Relaxed structures from a DFT study of CH3I adsorbed on Al-terminated D023-ZrAl3(110)

They can include metastable forms and reference structures, such as a clean host or a free molecule. Learned potentials proposed many of the starting structures, and made any amorphous part.

A slab (Al66CH3IZr18), relaxed in rev-vdW-DF2 with the first 48 atoms held:
89
Lattice="12.1265 0 0 -0.2084 12.1247 0 0 0 27.5" pbc="T T F"
Al 6.063 0 6
Al 0.993 1.01 6
Al 8.05 2.021 6
Al 2.979 3.031 6
Al 10.036 4.042 6
Al 4.966 5.052 6
Al -0.104 6.062 6
Al 6.952 7.073 6
Al 1.882 8.083 6
Al 8.938 9.094 6
Al 3.869 10.104 6
Al 10.925 11.114 6
Al 3.529 0.505 7.417
Zr 10.662 1.439 7.417
Zr 5.437 2.602 7.417
Al 0.444 3.537 7.417
Al 7.502 4.546 7.417
Zr 2.508 5.481 7.417
Zr 9.41 6.644 7.417
Al 4.416 7.579 7.417
Al 11.474 8.588 7.417
Zr 6.481 9.523 7.417
Zr 1.256 10.685 7.417
Al 8.389 11.62 7.417
Al 6.063 0 8.834
Al 0.993 1.01 8.834
Al 8.05 2.021 8.834
Al 2.979 3.031 8.834
Al 10.036 4.042 8.834
Al 4.966 5.052 8.834
Al -0.104 6.062 8.834
Al 6.952 7.073 8.834
Al 1.882 8.083 8.834
Al 8.938 9.094 8.834
Al 3.869 10.104 8.834
Al 10.925 11.114 8.834
Zr 3.451 0.581 10.25
Al 10.584 1.516 10.25
Al 5.515 2.525 10.25
Zr 0.522 3.46 10.25
Zr 7.423 4.623 10.25
Al 2.43 5.558 10.25
Al 9.488 6.567 10.25
Zr 4.495 7.502 10.25
Zr 11.396 8.665 10.25
Al 6.403 9.599 10.25
Al 1.334 10.608 10.25
Zr 8.467 11.543 10.25
Al 6.063 0.001 11.588
Al 8.047 2.025 11.587
Al 10.037 4.043 11.586
Al -0.103 6.061 11.585
Al 1.886 8.081 11.587
Al 3.869 10.104 11.585
Al 1.011 1.027 11.722
Al 2.966 3.017 11.723
Al 4.979 5.064 11.721
Al 6.938 7.057 11.721
Al 8.946 9.101 11.699
Al 10.921 11.11 11.702
Zr 10.652 1.455 13.045
Zr 5.444 2.594 13.049
Zr 2.5 5.487 13.049
Zr 6.474 9.529 13.05
Zr 1.27 10.675 13.049
Zr 9.416 6.639 13.054
Al 3.468 0.565 13.415
Al 0.506 3.476 13.412
Al 7.438 4.607 13.412
Al 4.479 7.516 13.41
Al 11.4 8.659 13.435
Al 8.46 11.549 13.431
Al 6.068 0 14.238
Al 8.047 2.022 14.236
Al 10.034 4.047 14.238
Al -0.102 6.064 14.231
Al 1.885 8.079 14.233
Al 3.877 10.101 14.237
Al 1.007 1.026 14.545
Al 2.968 3.018 14.546
Al 4.975 5.061 14.538
Al 6.938 7.061 14.533
Al 10.941 11.138 14.489
Al 8.917 9.084 14.558
H 11.67 8.766 16.966
H 10.807 7.19 17.19
I 9.087 9.216 17.541
C 10.991 8.187 17.599
H 11.311 8.162 18.643

A slab (Al66CH3IZr18), relaxed in rev-vdW-DF2 with the first 48 atoms held:
89
Lattice="12.1265 0 0 -0.2084 12.1247 0 0 0 27.5" pbc="T T F"
Al 6.063 0 6
Al 0.993 1.01 6
Al 8.05 2.021 6
Al 2.979 3.031 6
Al 10.036 4.042 6
Al 4.966 5.052 6
Al -0.104 6.062 6
Al 6.952 7.073 6
Al 1.882 8.083 6
Al 8.938 9.094 6
Al 3.869 10.104 6
Al 10.925 11.114 6
Al 3.529 0.505 7.417
Zr 10.662 1.439 7.417
Zr 5.437 2.602 7.417
Al 0.444 3.537 7.417
Al 7.502 4.546 7.417
Zr 2.508 5.481 7.417
Zr 9.41 6.644 7.417
Al 4.416 7.579 7.417
Al 11.474 8.588 7.417
Zr 6.481 9.523 7.417
Zr 1.256 10.685 7.417
Al 8.389 11.62 7.417
Al 6.063 0 8.834
Al 0.993 1.01 8.834
Al 8.05 2.021 8.834
Al 2.979 3.031 8.834
Al 10.036 4.042 8.834
Al 4.966 5.052 8.834
Al -0.104 6.062 8.834
Al 6.952 7.073 8.834
Al 1.882 8.083 8.834
Al 8.938 9.094 8.834
Al 3.869 10.104 8.834
Al 10.925 11.114 8.834
Zr 3.451 0.581 10.25
Al 10.584 1.516 10.25
Al 5.515 2.525 10.25
Zr 0.522 3.46 10.25
Zr 7.423 4.623 10.25
Al 2.43 5.558 10.25
Al 9.488 6.567 10.25
Zr 4.495 7.502 10.25
Zr 11.396 8.665 10.25
Al 6.403 9.599 10.25
Al 1.334 10.608 10.25
Zr 8.467 11.543 10.25
Al 6.062 -0.001 11.578
Al 8.05 2.02 11.585
Al 10.037 4.043 11.575
Al -0.103 6.063 11.587
Al 1.882 8.083 11.586
Al 3.868 10.103 11.586
Al 1.006 1.024 11.72
Al 2.968 3.018 11.72
Al 4.982 5.064 11.723
Al 6.939 7.06 11.723
Al 8.952 9.108 11.724
Al 10.909 11.103 11.724
Zr 10.655 1.454 13.047
Zr 5.447 2.589 13.049
Zr 9.418 6.641 13.049
Zr 6.473 9.529 13.05
Zr 1.262 10.678 13.049
Zr 2.504 5.488 13.051
Al 3.46 0.566 13.412
Al 0.514 3.475 13.413
Al 7.445 4.598 13.417
Al 4.483 7.513 13.422
Al 11.41 8.653 13.419
Al 8.443 11.573 13.416
Al 10.05 4.056 14.209
Al -0.1 6.067 14.236
Al 1.883 8.084 14.236
Al 3.866 10.1 14.235
Al 5.84 12.118 14.22
Al 8.055 2.025 14.285
Al 0.998 1.019 14.544
Al 2.977 3.021 14.546
Al 4.982 5.054 14.549
Al 6.945 7.061 14.548
Al 10.912 11.11 14.548
Al 8.947 9.111 14.55
H 10.599 1.944 16.803
I 7.959 1.987 17.233
C 10.065 2.095 17.749
H 10.244 3.087 18.171
H 10.262 1.295 18.466

A slab (Al66CH3IZr18), relaxed in rev-vdW-DF2 with the first 48 atoms held:
89
Lattice="12.1265 0 0 -0.2084 12.1247 0 0 0 27.5" pbc="T T F"
Al 6.063 0 6
Al 0.993 1.01 6
Al 8.05 2.021 6
Al 2.979 3.031 6
Al 10.036 4.042 6
Al 4.966 5.052 6
Al -0.104 6.062 6
Al 6.952 7.073 6
Al 1.882 8.083 6
Al 8.938 9.094 6
Al 3.869 10.104 6
Al 10.925 11.114 6
Al 3.529 0.505 7.417
Zr 10.662 1.439 7.417
Zr 5.437 2.602 7.417
Al 0.444 3.537 7.417
Al 7.502 4.546 7.417
Zr 2.508 5.481 7.417
Zr 9.41 6.644 7.417
Al 4.416 7.579 7.417
Al 11.474 8.588 7.417
Zr 6.481 9.523 7.417
Zr 1.256 10.685 7.417
Al 8.389 11.62 7.417
Al 6.063 0 8.834
Al 0.993 1.01 8.834
Al 8.05 2.021 8.834
Al 2.979 3.031 8.834
Al 10.036 4.042 8.834
Al 4.966 5.052 8.834
Al -0.104 6.062 8.834
Al 6.952 7.073 8.834
Al 1.882 8.083 8.834
Al 8.938 9.094 8.834
Al 3.869 10.104 8.834
Al 10.925 11.114 8.834
Zr 3.451 0.581 10.25
Al 10.584 1.516 10.25
Al 5.515 2.525 10.25
Zr 0.522 3.46 10.25
Zr 7.423 4.623 10.25
Al 2.43 5.558 10.25
Al 9.488 6.567 10.25
Zr 4.495 7.502 10.25
Zr 11.396 8.665 10.25
Al 6.403 9.599 10.25
Al 1.334 10.608 10.25
Zr 8.467 11.543 10.25
Al 6.063 0 11.586
Al 8.049 2.02 11.586
Al 10.035 4.04 11.577
Al -0.104 6.061 11.585
Al 1.883 8.084 11.575
Al 3.87 10.104 11.587
Al 1.007 1.025 11.724
Al 2.964 3.019 11.724
Al 4.978 5.065 11.72
Al 6.941 7.059 11.72
Al 8.954 9.105 11.723
Al 10.912 11.101 11.723
Zr 10.654 1.446 13.05
Zr 5.443 2.594 13.048
Zr 2.501 5.495 13.047
Zr 9.42 6.63 13.049
Zr 1.264 10.682 13.049
Zr 6.477 9.529 13.051
Al 3.464 0.57 13.419
Al 0.498 3.49 13.416
Al 7.433 4.608 13.412
Al 4.487 7.517 13.413
Al 11.418 8.639 13.418
Al 8.455 11.554 13.422
Al 6.064 0 14.236
Al 8.047 2.017 14.235
Al 10.02 4.034 14.219
Al 1.896 8.097 14.21
Al 3.872 10.108 14.236
Al -0.099 6.065 14.285
Al 2.966 3.026 14.547
Al 4.971 5.06 14.544
Al 6.949 7.062 14.546
Al 8.954 9.095 14.549
Al 10.918 11.102 14.548
Al 1.001 1.028 14.55
H 2.447 5.953 16.792
I 11.936 6.006 17.236
C 1.919 6.068 17.747
H 2.111 7.037 18.213
H 2.109 5.234 18.426

A slab (Al66CH3IZr18), relaxed in rev-vdW-DF2 with the first 48 atoms held:
89
Lattice="12.1265 0 0 -0.2084 12.1247 0 0 0 27.5" pbc="T T F"
Al 6.063 0 6
Al 0.993 1.01 6
Al 8.05 2.021 6
Al 2.979 3.031 6
Al 10.036 4.042 6
Al 4.966 5.052 6
Al -0.104 6.062 6
Al 6.952 7.073 6
Al 1.882 8.083 6
Al 8.938 9.094 6
Al 3.869 10.104 6
Al 10.925 11.114 6
Al 3.529 0.505 7.417
Zr 10.662 1.439 7.417
Zr 5.437 2.602 7.417
Al 0.444 3.537 7.417
Al 7.502 4.546 7.417
Zr 2.508 5.481 7.417
Zr 9.41 6.644 7.417
Al 4.416 7.579 7.417
Al 11.474 8.588 7.417
Zr 6.481 9.523 7.417
Zr 1.256 10.685 7.417
Al 8.389 11.62 7.417
Al 6.063 0 8.834
Al 0.993 1.01 8.834
Al 8.05 2.021 8.834
Al 2.979 3.031 8.834
Al 10.036 4.042 8.834
Al 4.966 5.052 8.834
Al -0.104 6.062 8.834
Al 6.952 7.073 8.834
Al 1.882 8.083 8.834
Al 8.938 9.094 8.834
Al 3.869 10.104 8.834
Al 10.925 11.114 8.834
Zr 3.451 0.581 10.25
Al 10.584 1.516 10.25
Al 5.515 2.525 10.25
Zr 0.522 3.46 10.25
Zr 7.423 4.623 10.25
Al 2.43 5.558 10.25
Al 9.488 6.567 10.25
Zr 4.495 7.502 10.25
Zr 11.396 8.665 10.25
Al 6.403 9.599 10.25
Al 1.334 10.608 10.25
Zr 8.467 11.543 10.25
Al 6.064 0.001 11.577
Al 8.05 2.022 11.586
Al 10.036 4.042 11.586
Al -0.105 6.062 11.587
Al 1.881 8.082 11.575
Al 3.868 10.105 11.585
Al 1.009 1.022 11.724
Al 2.966 3.016 11.724
Al 4.979 5.065 11.723
Al 6.936 7.061 11.723
Al 8.95 9.107 11.72
Al 10.912 11.101 11.72
Zr 10.656 1.447 13.048
Zr 5.445 2.596 13.05
Zr 2.5 5.484 13.049
Zr 6.471 9.536 13.049
Zr 1.264 10.671 13.047
Zr 9.414 6.637 13.051
Al 3.475 0.552 13.416
Al 0.508 3.472 13.419
Al 7.435 4.612 13.422
Al 4.473 7.527 13.418
Al 11.404 8.65 13.413
Al 8.458 11.559 13.412
Al 6.079 0.007 14.219
Al 8.053 2.025 14.235
Al 10.035 4.042 14.236
Al 12.018 6.058 14.236
Al 1.868 8.07 14.21
Al 3.864 10.101 14.285
Al 1.006 1.016 14.547
Al 4.973 5.064 14.548
Al 6.936 7.071 14.549
Al 8.941 9.104 14.546
Al 10.92 11.106 14.544
Al 2.971 3.014 14.55
H 1.319 10.232 16.787
I 3.954 10.156 17.237
C 1.844 10.136 17.745
H 1.638 9.183 18.239
H 1.663 10.992 18.4

A slab (Al66CH3IZr18), relaxed in rev-vdW-DF2 with the first 48 atoms held:
89
Lattice="12.1265 0 0 -0.2084 12.1247 0 0 0 27.5" pbc="T T F"
Al 6.063 0 6
Al 0.993 1.01 6
Al 8.05 2.021 6
Al 2.979 3.031 6
Al 10.036 4.042 6
Al 4.966 5.052 6
Al -0.104 6.062 6
Al 6.952 7.073 6
Al 1.882 8.083 6
Al 8.938 9.094 6
Al 3.869 10.104 6
Al 10.925 11.114 6
Al 3.529 0.505 7.417
Zr 10.662 1.439 7.417
Zr 5.437 2.602 7.417
Al 0.444 3.537 7.417
Al 7.502 4.546 7.417
Zr 2.508 5.481 7.417
Zr 9.41 6.644 7.417
Al 4.416 7.579 7.417
Al 11.474 8.588 7.417
Zr 6.481 9.523 7.417
Zr 1.256 10.685 7.417
Al 8.389 11.62 7.417
Al 6.063 0 8.834
Al 0.993 1.01 8.834
Al 8.05 2.021 8.834
Al 2.979 3.031 8.834
Al 10.036 4.042 8.834
Al 4.966 5.052 8.834
Al -0.104 6.062 8.834
Al 6.952 7.073 8.834
Al 1.882 8.083 8.834
Al 8.938 9.094 8.834
Al 3.869 10.104 8.834
Al 10.925 11.114 8.834
Zr 3.451 0.581 10.25
Al 10.584 1.516 10.25
Al 5.515 2.525 10.25
Zr 0.522 3.46 10.25
Zr 7.423 4.623 10.25
Al 2.43 5.558 10.25
Al 9.488 6.567 10.25
Zr 4.495 7.502 10.25
Zr 11.396 8.665 10.25
Al 6.403 9.599 10.25
Al 1.334 10.608 10.25
Zr 8.467 11.543 10.25
Al 6.064 0.001 11.575
Al 8.051 2.021 11.587
Al 10.036 4.041 11.586
Al -0.105 6.062 11.586
Al 1.881 8.082 11.578
Al 3.869 10.103 11.585
Al 1.009 1.022 11.723
Al 2.966 3.018 11.723
Al 4.979 5.067 11.724
Al 6.937 7.061 11.724
Al 8.951 9.107 11.72
Al 10.914 11.101 11.72
Zr 5.446 2.599 13.049
Zr 2.5 5.487 13.049
Zr 9.416 6.636 13.049
Zr 6.474 9.537 13.047
Zr 1.266 10.672 13.049
Zr 10.658 1.447 13.051
Al 3.472 0.557 13.418
Al 0.51 3.471 13.422
Al 7.437 4.612 13.419
Al 4.471 7.532 13.416
Al 11.406 8.649 13.412
Al 8.46 11.558 13.413
Al 6.078 0.014 14.21
Al 8.054 2.026 14.236
Al 10.037 4.042 14.236
Al 12.02 6.058 14.235
Al 1.867 8.076 14.22
Al 3.874 10.107 14.286
Al 1.009 1.013 14.549
Al 2.973 3.019 14.548
Al 6.939 7.068 14.548
Al 8.944 9.102 14.544
Al 10.922 11.104 14.546
Al 4.974 5.069 14.55
H 6.43 9.989 16.809
I 3.79 10.057 17.237
C 5.896 10.155 17.754
H 6.082 11.151 18.165
H 6.086 9.362 18.481
